First-principles data

1. Pb2MoWO8 [I-4]: LAK E_f -2.23 eV per atom
2. AuCuSn2 [Imm2]: LDA (remark: doubtful: it includes the strain energy of another functional's geometry) E_f -0.02 eV per atom
3. C11b Cr2Al [I4/mmm]: RPBE (remark: doubtful: it includes the strain energy of another functional's geometry) E_f -0.09 eV per atom [observed: formation enthalpy -32.7 kJ/mol (C11)]
4. Pt2PBr [R3m], 2D sheet, 1-layer-thick film: PBE+D3(BJ) E_f -0.11 eV per atom
5. VPtNi [Imm2]: MACE-MPA-0 (machine-learned potential) E_f -0.43 eV per atom
6. Sr2Ca2SnGe [Pmn21]: vdW-DF-C09 E_f -0.78 eV per atom
7. ordered PbSi1.25Ge0.75 [P3m1]: GGA-PBE E_f 0.35 eV per atom
8. Pt2Si3 [P63/mmc]: MACE-MPA-0 (machine-learned potential) E_f -0.54 eV per atom
9. CuPt-ordered InGaSb2 [R3m]: PET-OMat-S (machine-learned potential) E_f -0.11 eV per atom
10. ordered CdSe0.75S0.25 [P-43m]: PET-OMAD-S (machine-learned potential) E_f -0.58 eV per atom
11. ordered WSi1.5Ge0.5 [Amm2]: PET-MAD-S 1.6 (machine-learned potential) E_f -0.18 eV per atom
12. CrFeTe2 [P-3m1]: LDA (remark: doubtful: it includes the strain energy of another functional's geometry) E_f 0.16 eV per atom